{"compound": "Al₂V₈Nb", "space_group": "C2/m, No. 12", "method": "DFT-r2SCAN", "V/N [A^3/atom]": 14.4}
{"compound": "HfFe4Zn", "space_group": "F-43m", "method": "DFT-r2SCAN", "avg. Bader charge (Hf) [e]": 1.47, "avg. Bader charge (Fe) [e]": -0.36, "avg. Bader charge (Zn) [e]": -0.05}